Simulation summary

r2SCAN gives the recoil ejection of SiO3 from the surface of β-Si₃N₄(101̄0), initially bare, with 2 N replaced by 3 O at 6.0 per nm² (collective kick of the SiO₃ unit (shared ligands in) along the surface normal, outward, 1 Si–O and 3 O–Si bonds to the surface, Si at −2.42 Å relative to the highest atom, 1.32 nm² cell, 0 K) a pre-kick Si-O surface-attachment bond length of 1.61 angstrom, an average O-Si bond length to the surface before the kick of 1.63 angstrom, a mean r(Si-O) in the group before the kick of 1.63 angstrom, a total QTAIM charge of the group prior to recoil of -1.63 e, a net Bader charge of the kicked silicon atom prior to recoil of 3.24 e and a mean Bader charge on the bonded O neighbors before the kick of -1.64 e.